Computed values

| formula | space group | theory | result |
|---|---|---|---|
| Y2GeBr2 | P-3m1 | r2SCAN+rVV10 shifted to the HSE06 gap | long-wavelength refractive index 3.26; high-frequency dielectric constant ε∞ 10.6; n(589 nm) 2.48; static electronic birefringence 0.860; double refraction for 589 nm light 0.813; direct absorption onset at α = 1 μm⁻¹ 0.97 eV |
| tetragonal TiP2S6 | P42/m | DFT-r2SCAN | conduction-band effective mass 1.90 m_e |
| monoclinic AgZnNi2F8 | C2/m | DFT-HSE06 | magnitude of the largest Ni magnetic moment within atomic spheres 1.74 μ_B; magnitude of the largest Ag magnetic moment within atomic spheres 0.63 μ_B |
| monoclinic PuBr4 (plutonium(IV) bromide) | C2/m | r2SCAN+rVV10 | magnitude of the Pu spin magnetic moment with spin-orbit coupling 3.83 μ_B; total spin magnetization with SOC 3.88 μB per formula unit |
| orthorhombic Sc3Co2Si3 | Cmcm | DFT-r2SCAN | average atomic basin volume of scandium from Bader analysis 11.0 Å³; average atomic basin volume of cobalt from Bader analysis 15.9 Å³; average atomic basin volume of silicon from Bader analysis 19.9 Å³ |
| tetragonal FeCo2 | I4/mmm | DFT-r2SCAN | elastic constant C11 307 GPa; elastic constant C12 145 GPa; elastic constant C13 146 GPa; elastic constant C33 311 GPa; elastic constant C44 156 GPa; elastic constant C66 155 GPa |
| YPdAu2 | Fmmm | DFT-r2SCAN | g(EF) 0.33 per eV per atom |
| Ti6C4Sb | Cmcm | DFT-r2SCAN | PDOS(EF) of titanium 3d orbitals per eV per atom of Ti 0.44; PDOS(EF) of carbon 2p orbitals per eV per atom of C 0.049; PDOS(EF) of antimony 5s orbitals per eV per atom of Sb 0.004; PDOS(EF) of antimony 5p orbitals per eV per atom of Sb 0.14 |